According to HSE06 (relaxed in HSE06), oxygen vacancy in amorphous Ga–Zn–O (Ga:Zn = 2:1) (model 5 (168 atoms/cell), Fermi level at EC, reservoir ½O2) (remark: a learned potential made the glass; not checked against measurements; a lower path may be missing) has a lowest formation energy plus long-range migration barrier (charge +2) of 4.89 eV.
According to DD-PBE0, H interstitial in low-density amorphous InGaZnO4 (5.24 g/cm³) (model 5 (168 atoms/cell), Fermi level at EC, reservoir ½H2) (remark: a learned potential made the glass; the activation energy is too high, to judge by measurements) has a lowest formation energy plus long-range migration barrier (charge +1) of 0.96 eV.
At the DFT-r2SCAN level, H_i defect in amorphous In-Ga-Zn oxide, cation ratio In:Ga:Zn = 2:1:2 (model 6 (161 atoms/cell), Fermi level at EC, reservoir ½H2) (remark: a learned potential made the glass; the activation energy is too high, to judge by measurements) shows a lowest formation energy plus long-range migration barrier (charge +1) of 0.04 eV.
According to DFT-HSE06, oxygen vacancy in amorphous In–Ga–O (In:Ga = 2:1) (model 6 (180 atoms/cell), Fermi level at EC, reservoir ½O2) (remark: a learned potential made the glass; not checked against measurements; corrected for the glass's own relaxation) has a lowest formation energy plus long-range migration barrier (charge +2) of 3.04 eV.
According to DFT-HSE06, H interstitial in an amorphous Ga-Zn mixed oxide (Ga:Zn = 1:1 by moles of metal) (model 3 (162 atoms/cell), Fermi level at EC, reservoir ½H2) (remark: a learned potential made the glass; the activation energy is too high, to judge by measurements; the highest saddle's energy is only estimated) has a lowest formation energy plus long-range migration barrier (charge +1) of 0.89 eV.
According to HSE06 (relaxed in HSE06), H_i defect in amorphous In-Ga-Zn oxide, cation ratio In:Ga:Zn = 1:4:1 (model 5 (174 atoms/cell), Fermi level at EC, reservoir ½H2) (remark: a learned potential made the glass; the activation energy is too high, to judge by measurements) has a lowest formation energy plus long-range migration barrier (charge +1) of 0.66 eV.
According to DFT-HSE06, oxygen vacancy in amorphous In–Ga–Zn–O (In:Ga:Zn = 1:2:1) (model 6 (171 atoms/cell), Fermi level at EC, reservoir ½O2) (remark: a learned potential made the glass; not checked against measurements) has a lowest formation energy plus long-range migration barrier (charge +2) of 3.72 eV.
At the DFT-r2SCAN level, oxygen vacancy in amorphous In–Ga–Zn–O (In:Ga:Zn = 2:1:1) (model 4 (171 atoms/cell), Fermi level at EC, reservoir ½O2) (remark: a learned potential made the glass; not checked against measurements; corrected for the glass's own relaxation) shows a lowest formation energy plus long-range migration barrier (charge +2) of 2.68 eV.
At the HSE06 (relaxed in HSE06) level, H_i defect in amorphous In-Ga-Zn oxide, cation ratio In:Ga:Zn = 2:3:1 (model 5 (174 atoms/cell), Fermi level at EC, reservoir ½H2) (remark: a learned potential made the glass; the activation energy is too high, to judge by measurements) shows a lowest formation energy plus long-range migration barrier (charge +1) of 0.50 eV.
According to DFT-HSE06, an O vacancy in amorphous In-Ga-Zn oxide (In:Ga:Zn = 10:1:1) (mean over samples, Fermi level at the conduction band minimum, against ½O2) (remark: a learned potential made the glass; not checked against measurements) has a lowest formation energy plus long-range migration barrier (charge +2) of 2.39 eV.
At the HSE06 (relaxed in HSE06) level, an O vacancy in amorphous In-Ga-Zn oxide (In:Ga:Zn = 1:1:4) (156-atom sample no. 1, Fermi level at the conduction band minimum, against ½O2) (remark: a learned potential made the glass; not checked against measurements; the highest saddle's energy is only estimated) shows a lowest formation energy plus long-range migration barrier (charge +2) of 3.90 eV.
At the DFT-r2SCAN level, H interstitial in an amorphous In-Zn mixed oxide (In:Zn = 2:1 by moles of metal) (mean over samples, Fermi level at the conduction band minimum, against ½H2) (remark: a learned potential made the glass; the activation energy is too high, to judge by measurements) shows a lowest formation energy plus long-range migration barrier (charge +1) of -0.35 eV.